DFT results

Task: estimate the r²SCAN result for the complex formed by a Zr substitutional on Al and the Al vacancy (Zr<sub>Al</sub>–V<sub>Al</sub>) in w-aluminium nitride (in the q = -2 charge state) (remark: such values missed their lab check).
Answer: defect-induced change in the 1s binding energy of one nitrogen atom 1.6 Å from the center of the defect (initial-state model, relative to the perfect crystal) -1.73 eV, defect-induced change in the 1s binding energy of one nitrogen atom 1.8 Å from the center of the defect (initial-state model, relative to the perfect crystal) -1.35 eV, initial-state contribution to the N 1s XPS binding-energy shift from the pristine crystal, averaged over 2 atoms 2.7 Å from the defect centre -0.81 eV, initial-state contribution to the N 1s XPS binding-energy shift from the pristine crystal, averaged over 2 atoms 3.0 Å from the defect centre -2.55 eV, defect-induced change in the 1s binding energy of one nitrogen atom 3.5 Å from the center of the defect (initial-state model, relative to the perfect crystal) -0.78 eV and defect-induced change in the 1s binding energy of one nitrogen atom 4.1 Å from the center of the defect (initial-state model, relative to the perfect crystal) -0.93 eV

Q: What does r²SCAN give for the complex formed by the N vacancy and the H interstitial (V<sub>N</sub>–H<sub>i</sub>) in zinc-blende boron nitride (in the q = +2 charge state) (remark: such values missed their lab check; the H fills the vacancy)?
A: The initial-state contribution to the N 1s XPS binding-energy shift from the pristine crystal, averaged over 3 atoms 2.4 Å from the defect centre is 1.37 eV, the initial-state contribution to the N 1s XPS binding-energy shift from the pristine crystal, averaged over 5 atoms 2.5 Å from the defect centre is 1.60 eV and the initial-state contribution to the N 1s XPS binding-energy shift from the pristine crystal, averaged over 3 atoms 2.6 Å from the defect centre is 1.66 eV.